First-principles data

Formula & Symmetry & Case & Theory & Density of states N(E) averaged over approximately EF ± 0.4 eV [states/eV per atom] \\
\hline
niobium aluminum carbide (Nb4AlC3) & P6_3/mmc & Li_Al, dopant: Li, 12.5% & r²SCAN+SOC & 0.259 \\
intermetallic Sc4RuPd3 & P4/mmm & - & optB88-vdW & 0.565 \\
strontium palladium phosphide (SrPd3P) & C2/m & neutral V_Pd (12-fold site), 30-atom supercell & r2SCAN & 0.407 \\
Ta2BP & P6_3/mmc & neutral V_Ta, 32-atom supercell & r²SCAN-L & 0.331 \\